First-principles data

Fe₂Co₃Ag₃ [P4mm], +0.75% uniaxial strain along [001]
functional: r2SCAN+rVV10
magnetic moment: 1.4 Bohr magnetons per atom

In₄NPAs₂ [R3m]
functional: LAK
theoretical energy band gap: 0.0 eV

rock-salt ZrN [Fm3̄m], at 2.5 GPa
functional: GGA-PBEsol
unit-cell parameter a: 4.540 angstrom
theoretical density: 7.471 g/cm^3
mean NN distance: 2.270 angstrom
distance from zirconium to the closest atom in its first coordination shell: 2.270 angstrom
maximum first-shell bond length around zirconium: 2.270 angstrom
volumetric strain: -0.908 %
expt.: ZrN (Fm-3m) at ambient pressure: density 7.32 g/cm³ (theoretical density); ZrN (NaCl type, Fm-3m) at ambient pressure: a = 4.58 Å

hexagonal BN, +1% uniaxial strain along [11-20]
functional: rev-vdW-DF2
lowest q = 0 optical phonon frequency ν_opt (minus sign if imaginary): 36.38 cm^-1